First-principles data

With DFT (r2SCAN), we obtain for C on Al's site in wurtzite AlN (P63mc) (charge -1) a mean Bader charge on 2 Al atoms at 3.2 Å from the defect centre of 2.40 e, a net Bader charge of one nitrogen atom located 3.5 Å from the centre of the defect of -2.40 e, a net Bader charge of one aluminum atom located 3.9 Å from the centre of the defect of 2.40 e, a mean Bader charge on 2 Al atoms at 4.0 Å from the defect centre of 2.40 e and a net Bader charge of one nitrogen atom located 5.2 Å from the centre of the defect of -2.40 e.

Calculations on the reaction CNH* → CN* + H* on C49-TiSi2(021) with non-spin-polarized r2SCAN+rVV10//rev-vdW-DF2 (remark: the same calculation in rev-vdW-DF2 missed its lab check; these minima needn't be the lowest) yield a forward Eb with the local minimum just ahead of the TS on the path as initial state of 0.064 eV and a reverse reaction barrier, Eb,rev, from the minimum reached by downhill relaxation from the TS to the product side of 0.711 eV.

Calculations on EtI adsorbed on hydroxylated monoclinic ZrO2(-111), with 4.5 bridging OH per nm² (coverage 0.75 per nm², intact) with r2SCAN+rVV10 yield a Q_Bader(adsorbate), net of 0.05 e and a vacuum energy level shift on adsorption of -0.33 eV.

Calculations on the gas-phase dissociative ionization e⁻ + AlMe(SMe) → Al(SMe)⁺ + CH3 + 2 e⁻ with CCSD(T)//ωB97X-D3(BJ) (remark: not checked against measurements) yield a reaction threshold energy from thermochemistry at 0 K of 9.98 eV.

With r2SCAN+rVV10, we obtain for interstitial C at the coincidence interface of Pnma NiSi(010) with two sheets of graphene (one solute atom per 1.13 nm², matched at 4:21 surface cells, rotated by 12.6°, graphene strained by 2.4% and 1%) (remark: the same calculation in r2SCAN missed its lab check; an idealized interface, with no sites tried inside the graphene) a W_sep(with solute) − W_sep(clean) per solute atom (Rice-Wang, solute on the graphene fracture surface) of 5.88 eV and a change in the work of separation per area (solute on the graphene fracture surface) of 0.83 J/m².

Calculations on the gas-phase dissociative ionization e⁻ + TiMe3 → TiMe2 + CH3⁺ + 2 e⁻ with ωB97M-V//ωB97X-D3(BJ) (remark: not checked against measurements) yield a reaction threshold energy from thermochemistry at 0 K of 12.46 eV.

With DFT (r2SCAN), we obtain for interstitial H in VN (P-6m2) (most stable site, H next to 3 V and 6 N) a minimum H-V distance of 1.63 Å, a minimum H-N distance of 2.09 Å and a separation of the hydrogen atom from the closest ideal H-neighboring vanadium lattice site of 1.58 Å.

Calculations on the reaction NH3(g) → NH2* + H* (dissociative adsorption) at neighbouring atoms of two dimers in one row (bare Si and bare Si) on clean Si(001)-2×1 (2.36 nm² cell) with r2SCAN+rVV10 (remark: the path was followed in a higher electronic state) yield a d(N-Si) of the new bond, product of 1.72 Å and a d(H-Si) of the new bond, product of 1.49 Å.

Calculations on wurtzite GaN with Gd on 25% of the cation sites (stress-free, one quasi-random Ga36Gd12N48 cell) with hybrid DFT (HSE06) (remark: the same calculation in r2SCAN+rVV10 missed its lab check) yield an ε∞ perpendicular to c of 5.65 and an extraordinary component of the high-frequency dielectric tensor, E ∥ c of 5.70.

With DFT (r2SCAN), we obtain for layer-ordered wurtzite AlN with B on 25% of cation sites, all in every second (0001) cation layer (stress-free, Al36B12N48 cell, uniform polarization reversal through the layered hexagonal structure) (remark: not checked against measurements) an energy barrier to polarisation reversal, ΔEb of 353.0 meV per formula unit and a reaction energy of polarization switching, E_final − E_initial, without dopant rearrangement of 0.0 meV per formula unit.

Calculations on Si-C cleavage by OH⁻(aq) in Si(OH)3-CH2SiH3 (cluster model for SiC or SiCO) (1 further explicit water, etchant at 1 mol/L, associative path) with PBE0-D3(BJ)/SMD//B3LYP-D4 (remark: this method missed its lab check; with so few waters the separated reactants lie too high, so the etchant seems too reactive) yield a ΔG‡ at 25 °C (maximum rise in G from the reactants or any prior minimum) of 92.9 kJ/mol and a log10 k (Eyring, per bond, k in s⁻¹, 25 °C, 1 M etchant) of -3.5.

Calculations on Cl migration by the interstitial mechanism in Pt (Fm-3m) with RPBE + harmonic transition-state theory on rescaled r2SCAN geometries and vibrations (remark: not checked against measurements; run without spin, though r2SCAN would give the crystal moments; the small cell strains the interstitial, raising its energy; the small cell strains the saddle, raising its energy; most of the impurity would be trapped at vacancies, so a measured diffusivity would be lower) yield a log10 of the diffusion coefficient in m²/s at 100 °C of -18.1, a log10 of the diffusion coefficient in m²/s at 400 °C of -12.8, a log10 of the diffusion coefficient in m²/s at 800 °C of -10.4, an apparent activation energy of the diffusion coefficient at 400 °C of 0.88 eV and a log10 of the diffusion pre-exponential factor D0 (m²/s) at 400 °C of -6.3.

With r2SCAN-D4//ωB97X-D3(BJ), we obtain for the gas-phase reaction Al(CH3CH(CH3)O)(CH3)2 + SiH3NHSiH3 → Al(CH3CH(CH3)O)(N(SiH3)2)(CH3) + CH4 (second reactant: a molecular model of an imide bridge; surface modeled: silicon nitride) (remark: not checked against measurements) a singlet TS enthalpy relative to isolated reactants (T = 298 K) of -3.1 kJ/mol.

With ωB97X-D3(BJ), we obtain for gaseous RuBr2(CO)4⁺ (doublet, cation of: dibromotetracarbonylruthenium) a r(Ru-Br) (center to ligand) of 2.514 Å, a shortest central atom–ligand distance d(Ru–C) of 1.933 Å, a longest center-to-ligand Ru–C distance of 2.000 Å, a bromine–ruthenium–bromine angle of 67 degrees, a minimum bond angle θ(Br–Ru–C) of 87 degrees and a largest Br–Ru–C bond angle of 167 degrees.

Calculations on [Ga(C2H3O2)(H2O)5]²⁺(aq) ⇌ [Ga(C2H3O2)(OH)(H2O)4]⁺(aq) + H⁺(aq) (ligand, in any protonation state: acetate) with ωB97M-V/C-PCM//B3LYP-D4 with no outer waters and a literature proton hydration energy (remark: the same calculation in ωB97M-V/SMD missed its lab check) yield an ionisation constant pKa at 25 °C of -6.9.

Calculations on a surface O atom (bonded to 4 Al; 0.1 Å below the adsorbate-free surface's top heavy atom) beside the adsorbed product of the step MoCl5 → MoCl4* + Cl* on bare (0001) surface of α-Al2O3 (coverage 0.73 per nm²) with HSE06 ΔSCF on r2SCAN+rVV10 geometries (remark: its lab check passed, but had no case like this; the product may have lower forms) yield an EB(O 1s) (adsorbate-free surface E_vac = 0, calibrated to one experimental line) of 536.44 eV and an O 1s relative binding energy (substrate line set to zero) of 1.21 eV.

Calculations on the surface reaction NbCl5(ads) + SiI3(ads) → NbCl4(ads) + SiClI3(ads) on Si-terminated NbSi2(10-12) with rev-vdW-DF2 (remark: a lower path, on which other bonds change too, may exist; further bonds break past the saddle) yield a length of the breaking Nb-Cl bond in the transition state of 3.12 Å, a r(Cl···Si) of the newly forming bond in the transition structure of 2.60 Å, an abs(ν_imag) at the TS, rigid slab of 158 cm⁻¹, a Q_ads^TS (Bader, net) of -1.44 e and a ZPE correction to the forward barrier of 0.00 eV.

Calculations on the formation of GeCl3SiClF2 from GeCl4 and SiF2 via gas-phase insertion with PW6B95-D3(BJ)//ωB97X-D3(BJ) (remark: the same calculation in ωB97M-V missed its lab check on activation energies) yield a singlet TS enthalpy relative to isolated reactants (T = 298 K) of 41.9 kJ/mol.

With r2SCAN+rVV10 with PBEsol's Born charges and ε∞, we obtain for perovskite CaZrO3 ((001) film at 0% biaxial strain, space group Pnma, pseudocubic axes a ≤ b, single domain at 0 K and fixed strain) (remark: not checked against measurements) a through-thickness large-signal dielectric constant κ for a ±1 MV/cm field swing of 29.3, a change in out-of-plane polarization from 0 to 1 MV/cm of 2.50 μC cm⁻² and an out-of-plane energy storage density at 1 MV/cm of 1.25 J/cm³.

Calculations on the reaction Rh(CF3C(O)CC(CF3)O)(CO)2* → Rh(CO)2* + CF3C(O)CC(CF3)O* on Rh(111) with rev-vdW-DF2 (remark: the barrier may be far too high, as the path may not begin at the reactant's lowest pose) yield a length of the breaking Rh-C bond in the transition state of 3.74 Å, an abs(ν_imag) at the TS, rigid slab of 44 cm⁻¹, a Q_ads^TS (Bader, net) of -1.09 e and a ZPE correction to the forward barrier of 0.01 eV.

With r2SCAN+rVV10, we obtain for C2H5SH adsorbed on the clean GaN(10-10) surface (coverage 1.01 per nm², reacted: split into C2H5S (on Ga) and H (on N), 1 S-H bond opened) (remark: not checked against measurements; other products may be lower) a reactive chemisorption energy, gas-phase reference (negative = exothermic) of -2.85 eV.

Calculations on N on O's site next to interstitial H in HfSiO4 (I41/amd) (charge 0, C1 symmetry, atom: the defect's H, with 1 N and 1 Hf as neighbours) with DFT (r2SCAN) yield a largest wavenumber from the one-atom partial Hessian (rest of the lattice frozen) of 3264 cm⁻¹, a ν̃_E (intermediate-stiffness axis, all other atoms fixed) of 1112 cm⁻¹ and a lowest principal Einstein frequency of the atom with the rest of the lattice held fixed of 753 cm⁻¹.

Calculations on an In atom (bonded to 5 O and 1 H; to 6 O without the defect; 2.13 Å from the defect) at an O vacancy holding one H (charge +1; as H on metal; the missing O was bonded to 1 In, 1 Ga and 1 Zn; nearest metals Ga at 1.8 Å, Zn at 1.9 Å, In at 2.2 Å, Zn at 3.2 Å and Ga at 3.2 Å) in amorphous InGaZnO4 generated with a cooling rate of 270 K/ps with DFT (r2SCAN) (remark: such values missed their lab check, which had only other elements; a learned potential made the glass) yield a ¹¹⁵In C_Q of 203 MHz and an EFG asymmetry parameter η of 0.26.

Calculations on an In atom (bonded to 6 O; 3.59 Å from the defect) at an O vacancy holding one H (charge +1; as H on metal; the missing O was bonded to 1 Ga and 3 Zn; nearest metals Zn at 1.7 Å, Zn at 1.9 Å, Zn at 2.1 Å, Ga at 2.7 Å and In at 3.5 Å) in amorphous InGaZnO_x (In/Ga/Zn molar ratio 1/2/1) with LAK on r2SCAN geometries (remark: such values missed their lab check, which had only other elements; a learned potential made the glass) yield a ¹¹⁵In C_Q of -219 MHz.

With hybrid DFT (HSE06), we obtain for an O vacancy near the interface of Hf0.5Zr0.5O2/SiO2 on Si(001) (2.3 Å into the amorphous SiO2 from interface 3, the second interface of SiO2 with Hf0.5Zr0.5O2, at a site bonded to 2 Si, Fermi level at the VBM of Si, against O2 molecules) (remark: one site in one model; not checked against measurements) a formation energy (q = 0) of 5.64 eV.

Calculations on Hf0.5Zr0.5O2:Ga (Pca2₁, 6.25% cation-site substitution, 1.56% of O sites vacant for charge balance) (stress-free, one quasi-random Hf15Zr15Ga2O63 cell, uniform polarization reversal with oxygen crossing the cation planes, through Pbcm) with r2SCAN+rVV10 (remark: this method missed its lab check; real films switch at far lower fields) yield an intrinsic switching field from the maximum slope of the energy path, forward of 16.3 MV/cm and an intrinsic coercive field from max. dE/dP along the path, backward switching of 14.6 MV/cm.

With DFT (LDA), we obtain for rutile-structured TiO2 ((101) film at -1% biaxial strain, space group P21/c, the ideal rutile cell's axes, single domain at 0 K and fixed strain) (remark: the same calculation in r2SCAN+rVV10 missed its lab check; functionals disagree over twofold along one direction; undoped rutile TiO2 comes out much too soft) a lowest principal static dielectric constant of 157, an intermediate principal static dielectric constant of 158 and a maximum static dielectric eigenvalue ε_max of 263.

With r2SCAN+rVV10, we obtain for rutile TiO2 with 1 Si for Ti in 8 formula units ((110) film at -2% biaxial strain, space group C2/m) (remark: not checked against measurements; for one orientation of the dopants) a mean Ti–X distance (X = bonded atom) of 1.916 Å, a shortest bond distance involving titanium of 1.836 Å, an ECoN(Ti) of 5.6, a largest titanium shift from the ideal position of 0.23 Å, a mean Si–X distance (X = bonded atom) of 1.791 Å and a shortest bond distance involving silicon of 1.774 Å.

Calculations on a Ga dangling bond (backed by three N) near the interface of Al2SiO5 on GaN(0001) (0.9 Å into the GaN from interface 1, the Ga face, (0001), of GaN against Al2SiO5, total charge 0, reaction: Ga• + H2 → Ga-H + H) with HSE06 + transition-state theory with a kT/h prefactor (remark: one path at one site in one model; the released atom ends up bonded, not free; not checked against measurements) yield a log10 kf (kf in s⁻¹, ZPE-corrected) at 125 °C of 7.4 and a log10 kf (kf in s⁻¹, ZPE-corrected) at 400 °C of 9.9.

With LAK on r2SCAN geometries, we obtain for an O atom (bonded to 3 Ga; 3.56 Å from the defect) at an O vacancy holding one H (charge +1; as H on metal; the missing O was bonded to 3 Ga; nearest metals Ga at 1.7 Å, Ga at 1.8 Å, Ga at 2.4 Å, Ga at 3.0 Å and Ga at 3.1 Å) in glassy Ga2O3 (remark: such values missed their lab check; a learned potential made the glass; includes a lasting rearrangement of the glass) an oxygen-17 quadrupolar coupling C_Q of 5.01 MHz.

With hybrid DFT (HSE06), we obtain for Co on In's site in InAl7N8 (Cm) (an ordered alloy) (remark: this method missed its lab check) a most positive thermodynamically stable charge state of 1 e and a lowest charge state that is stable of -1 e.

With rev-vdW-DF2//r2SCAN+rVV10, we obtain for the etch step (*O)SiF3 + HF(g) → *OH + SiF4(g) (HF breaking the last Si-O back bond; once the site has reacted with 2 HF) on hydroxylated (101) surface of α-cristobalite SiO2 with 4.9 single silanol groups nm⁻² (1.63 nm² cell) (remark: r2SCAN+rVV10 missed its lab check on barriers) an E(TS) − E(adsorbed state) of 1.35 eV, an apparent activation barrier relative to the separated reactants of 0.66 eV and a reverse activation energy from the adsorbed products of 1.01 eV.